Simulation summary

## I2 stacking fault on (0001) in a random wurtzite Ga0.833Sc0.167N alloy, solute atoms not allowed to segregate
HSE06 on r2SCAN geometries results
remark: the same calculation in r2SCAN missed its lab check
γ_SF: 159 mJ/m²

## alpha-quartz silica, defect pair of carbon at the silicon position and tin at the silicon position (C_Si–Sn_Si), charge 0, C1 symmetry, local vibrational mode: the 5th highest of 5, mostly of atoms other than the defect's C, in a phonon gap
r2SCAN results
remark: the structure may be metastable in r2SCAN; may lie within the host's longitudinal optical band
mode kinetic energy fraction on O at 1.39 Å from the defect C atom (3rd highest value among 3 such neighbors): 0.04

## NH2/H-terminated AlN(10-10) (one NH2 on each surface Al, one H on each surface N), band of the symmetric N-H stretch of NH2 bonded to Al and Hf (one mode per cell) at the reacting site after the step N-H* + HfCl4 → N-HfCl3* + HCl, A_cell = 0.9 nm²
r2SCAN+rVV10 results
remark: not checked against measurements; noisy force constants; the product may have lower forms
IR intensity per cell with the field normal to the surface: 2.5 km/mol

## polar Pca2₁ phase of HfO2 with 3.12 cat.% Ca and compensating vacancies on 1.56% of O sites, ε = 0% (biaxial), (111) film, Hf31CaO63 SQS supercell, uniform P reversal, spacer and polar layers trading places
r2SCAN+rVV10 results
remark: not checked against measurements; another path to the same state is lower
ferroelectric switching barrier: 91.7 meV per formula unit

## W (110), bare, reaction Hf(NMe2)4 → C8H23HfN4* + H* (by C-H scission; Hf(NMe2)4 = tetrakis(dimethylamido)hafnium) at a full inhibitor layer of butanethiol (bound by BuSH → C4H9* + S* + ½ H2; 2.7 per nm²), less one molecule per cell,, slab cell with a surface area of 1.48 nm²
rev-vdW-DF2//r2SCAN+rVV10 results
remark: not checked against measurements; an unconfirmed saddle
apparent barrier (transition state vs. separated reactants): -0.46 eV
activation energy from the adsorbed state: 0.50 eV
inhibitor-induced shift in transition-state energy (inhibited minus uninhibited surface, each at its best site): 2.58 eV

## In-Ga-Zn oxide (amorphous, 1:4:1 metal atomic ratio), Zn atom (bonded to 5 O at 1.90 to 2.43 Å), defect-free, melt-quenched sample 2
HSE06 on r2SCAN geometries results
remark: such values missed their lab check; a learned potential made the glass
⁶⁷Zn NMR quadrupolar coupling parameter C_Q: -8.2 MHz

## Ni at the Σ9 (114)[1-10] symmetric tilt grain boundary in bcc Mo, 1.19 solute atoms per nm²
r2SCAN results
remark: this method missed its lab check
most negative segregation energy among the sites, from the most stable site in bulk Mo (negative = attractive): -1.51 eV

## beta-silicon nitride, defect pair of phosphorus at the silicon position and the nitrogen vacancy (P_Si–V_N), charge -3, spin 1/2, on the N site with 3 Si at a mean 1.74 Å, about Cs symmetry, nucleus: P with 2 Si at 2.16 Å, part of the defect and with the most spin
PBEsol on HSE06 geometries results
remark: its atoms moved far from the named sites; the isotropic part lacks core polarization; in a test radical the isotropic part was over 25% off the all-electron value
³¹P isotropic hyperfine interaction a_iso: 1056 MHz
b(³¹P) (A∥ = a + 2b): 170 MHz

## Al7BN8 (space group Cm), tungsten at the aluminum position (W_Al), atomically ordered alloy, substitution at the 4b Wyckoff site, 4 neighbouring N atoms, average site–N distance 1.90 Å
DD-RSH-CAM results
ZPL (h⁺ capture at q = +1): 3.19 eV
lattice reorganization energy λ (h⁺ capture, initial q = +1): 1.26 eV
average phonon energy for hole capture in charge state +1: 72 meV
S (Huang–Rhys, lower bound) for h⁺ capture at q = +1: 17.5
classical barrier for nonradiative hole capture in charge state +1: 0.74 eV
luminescence band maximum for radiative capture of a hole by the defect with charge +1: 1.93 eV

## Si(100)-(2×1), with one H on each dimer atom, C atom (in CO; bonded to O, and to 2 Si of the surface) of reacted CO (inserted into a surface Si-Si bond), coverage 0.85 per nm²
PBEsol ΔSCF on r2SCAN+rVV10 geometries results
remark: other products may be lower; less sure, as electrons probably drifted into a level that the hole pulls down
C 1s BE (vs. E_vac of the adsorbate-free surface, one-point calibration to experiment): 290.26 eV

## gas-phase reaction PH2(OtBu) → PH2(OH) + Me2C=CH2
transition-state theory on ωB97M-V//PBE0-D3(BJ) results
remark: not checked against measurements
log10[k∞(200 °C)/s⁻¹]: -10.5
log10[k∞(300 °C)/s⁻¹]: -6.1
log10[k∞(400 °C)/s⁻¹]: -3.0

## breaking of the silicon–oxygen bond of Si(OSiH3)(OH)2-OSiH3, a cluster mimicking SiO2, by the F⁻ anion with the NH4⁺ cation in water, microsolvated by 3 additional H2O, c(preassociated etchant) = 1 mol/L, associative path
r2SCAN-D4/SMD//B3LYP-D4 results
remark: this method missed its lab check
ΔG‡ at 25 °C (maximum rise in G from the reactants or any prior minimum): 57.6 kJ mol⁻¹
log10 k (Eyring, per bond, k in s⁻¹, 25 °C, 1 M preassociated etchant): 2.7

## one nitrogen atom substituting for silicon in the uppermost plane of the silicon-terminated (112) face of tetragonal WSi2, N does not stay on-site when relaxed
r2SCAN+rVV10 on rescaled rev-vdW-DF2 geometries results
remark: the same calculation in rev-vdW-DF2 missed its lab check on pure metals
substitutional incorporation energy (N source: gaseous NH3 minus 3/2 H2, Si sink: crystalline Si): 1.42 eV
energy of segregation from the corresponding site 4.4 Å deep to this site (negative if favorable): -2.88 eV

## aqueous-phase Si–C bond cleavage by H2O in Si(OH)3-CH2SiH3 (SiC or SiCO cluster model), no further explicit waters, etchant at 1 mol/L, direct path with no adduct
LC-ωPBE-D3(BJ)/SMD//B3LYP-D4 results
remark: this method missed its lab check
ΔG‡ at 25 °C (maximum rise in G from the reactants or any prior minimum): 205.7 kJ mol⁻¹
log₁₀(k_TST/s⁻¹) per bond (pure H₂O, 25 °C): -23.3

## ZnO (P63mc) with Sb on 2.78% of the Zn sites (1.2×10²¹ cm⁻³), periodic array of neutral dopants, at the undoped r2SCAN lattice, site symmetry 3m, no spin-orbit coupling
TASK on r2SCAN geometries results
remark: the same calculation in HSE06 missed its lab check; another form is close in energy, and other methods may prefer it
calculated dopant-induced band-gap change ΔE_g between host-derived band edges: 0.266 eV

## CsCl-type NiAl(110) / about 10 Å of melt-quenched Ti2ON / CsCl-type NiAl(110) junction, most stable of 3 small samples, stacking sequence given bottom to top, close-packed rows aligned
r2SCAN + Landauer transport results
remark: this method missed its lab check on sharp joins of pure metals; a learned potential made the glass
AR_↑: 8.84 fΩ m²
specific resistance, ↓ spin channel only: 8.61 fΩ m²

## reaction Ru(C6H6)(chd)* → Ru(chd)* + C6H6* on Al-terminated RuAl(100), chd: 1,3-cyclohexadiene
harmonic transition-state theory on optB88-vdW//rev-vdW-DF2 results
remark: the same calculation in rev-vdW-DF2 missed its lab check on barriers; only an estimate, as no saddle converged
200 °C forward rate constant, log10(k/s⁻¹): -2.1
300 °C forward rate constant, log10(k/s⁻¹): 0.5
400 °C forward rate constant, log10(k/s⁻¹): 2.3
log10 k_b (s⁻¹ per site, unit coverages) at 300 °C: -21.4
reactive sticking coefficient at 300 °C (log10): -10.6

## Cu (111), bare, reaction HfCp(NMe2)3 → C11H22HfN3* + H* (by C-H scission; HfCp(NMe2)3 = (cyclopentadienyl)tris(dimethylamido)hafnium) at a full inhibitor layer of iodoethane (bound by EtI → C2H5* + I*; 2.7 per nm²), 10 Pa gas pressure, 1.48 nm² cell
transition-state theory on rev-vdW-DF2//r2SCAN+rVV10 results
remark: not checked against measurements; a product has no bond to the surface, and might desorb; an unconfirmed saddle; the inhibitors move aside, over an unknown barrier; with estimated vibrations
lg(k_rev/s⁻¹), T = 250 °C: 11.6

## polar Pca2₁ phase of Hf0.5Zr0.5O2 with 6.25 cat.% La and compensating vacancies on 1.56% of O sites, film constrained in plane to the (111) net of the polar phase, biaxially strained by +1%, own lowest-energy orientation, alloy modeled by one Hf15Zr15La2O63 SQS
r2SCAN+rVV10 results
average effective coordination number of O: 3.3
mean bond length around O: 2.147 Å

## Li2MgIn (space group Fm-3m), at the r2SCAN equilibrium geometry
r2SCAN + Boltzmann transport with a constant mean free path results
remark: this method missed its lab check
ordinary R_H (295 K, B → 0): 1.18 ×10⁻¹⁰ m³/C

## gaseous SiMe3(NCO), name: (isocyanato)trimethylsilane
ωB97M-V without VV10//ωB97X-D3(BJ) results
remark: not checked against measurements
static isotropic electronic polarizability α_iso: 12.6 Å3

## HfSiO4 (space group I41/amd), Cu on Hf's site, in its lowest form at each charge
DD-r2SCAN results
remark: the supercell may bias an open shell's anisotropy; not checked against measurements
lowest eigenvalue of the elastic dipole tensor in charge state -1, with the Fermi level at the VBM (positive for lattice expansion): -7.1 eV
intermediate principal value of the force dipole tensor (elastic dipole, positive for dilation of the crystal) in the -1 charge state, E_F at the valence band top: -5.9 eV
highest elastic dipole principal value for the defect with charge -1, Fermi level at the top of the valence band (expansion positive): 4.0 eV

## the reaction AlH2(N(CH3)2)* → AlH(N(CH3)2)* + H* on Al-terminated γ-TiAl(110)
harmonic transition-state theory on rev-vdW-DF2 results
remark: this method missed its lab check on barriers; the saddle is mainly another motion than the bond's breaking
200 °C forward rate constant, log10(k/s⁻¹): 11.7
300 °C forward rate constant, log10(k/s⁻¹): 11.9
400 °C forward rate constant, log10(k/s⁻¹): 12.1
log10 k_b (s⁻¹ per site, unit coverages) at 300 °C: 7.4
reactive sticking coefficient at 300 °C (log10): 0.0

## free-standing TiO2(001) (α-PbO2-type parent phase, Pbcn, No. 60, thickness of 2 cation layers), indexed with a = 4.5 Å, b = 5.5 Å, c = 4.9 Å, no adsorbates
r2SCAN+rVV10 results
remark: not checked against measurements; the film left that phase as it relaxed, and what it became depends on the search
distance between cation planes 1 and 2, counting inward from the surface (average of top and bottom faces): 2.259 Å